{"compound": "pristine Cu(111)", "system": "surface Cu atom (bonded to 9 Cu, and to Cl and Sn of the adsorbate; level with the adsorbate-free surface's top heavy atom) beside reacted SnCl4 (split into Cl2Sn (on Cu) and 2 × Cl (on Cu)), adsorbed at an areal density of 1.14/nm²", "method": "r2SCAN ΔSCF on r2SCAN+rVV10 geometries", "remark": "its lab check passed, but had no case like this; other products may be lower", "binding energy Eb of the copper 2p3/2 level with respect to the Fermi energy after calibration to one experimental line [eV]": 932.92, "copper 2p3/2 core-electron binding energy shift (ΔCEBE) from the same level in the substrate [eV]": 0.11, "initial-state term of ΔEB(Cu 2p3/2) relative to the substrate line [eV]": 0.05, "Cu 2p3/2 final-state shift vs. the substrate line [eV]": 0.06}